Calculated properties

r2SCAN gives V$_{7}$W$_{2}$Ge (Cmmm, #65) a total magnetic moment per atom of 0.00 Bohr magnetons per atom.
r2SCAN gives Cr$_{2}$Ge (P$\bar{6}$2m, #189) a total magnetic moment per atom of 0.05 Bohr magnetons per atom.